First-principles data

adsorbed B₂H₆ on bare W(110) (coverage 0.88 per nm², reacted: split into BH3 (on W), BH2 (on W) and H (on W), 3 B-H bonds opened) was studied in r2SCAN+rVV10 (remark: this method missed its lab check; other products may be lower), where its adsorption energy with surface reaction, referenced to the gas-phase molecule (exothermic negative) equals -4.10 eV. Within ωB97M-V//r2SCAN+rVV10, SiCl₂ on a clean silicon (100) surface, p(2×2) reconstruction with asymmetric (buckled) dimers (coverage 0.85 per nm², reacted: split into SiCl (on Si) and Cl (on Si), 1 Si-Cl bond opened) (remark: the same calculation in r2SCAN+rVV10 missed its lab check; other products may be lower) is found to have an adsorption energy with surface reaction, referenced to the gas-phase molecule (exothermic negative) of -2.70 eV.